First-principles data

Compound & Space group & Theory & Formation energy [eV/atom] \\
\hline
NbNi6Ge & P-6m2 & DFT (PBEsol) & -0.25 \\
HfTi3Ga4Sb4 & I4mm, #107 & DFT (r2SCAN) & -0.34 \\
Ta2VCu & P42/mmc & DFT (r2SCAN) & 0.14 \\
BaPtZnGe2 & I-4m2, #119 & DFT (PBEsol) & -0.57 \\
AgIr2Sn2 & P-3m1, #164 & DFT (r2SCAN) & -0.05 \\
KPbTlBr6 & P312 & SevenNet-l3i5+D3(BJ) (machine-learned potential) & -1.12 \\
Ni3Ga2Al & P-3m1, #164 & SCAN & -0.53 \\
Ti3VC2As2 & P3m1, #156 & r2SCAN+D3(BJ)+SOC & -0.99 \\